Computed values

Calculations on interstitial F in MgZnO2 [Pmc21] (an ordered alloy) with r2SCAN yield a Q_Bader(F), q = -1 of -0.91 e.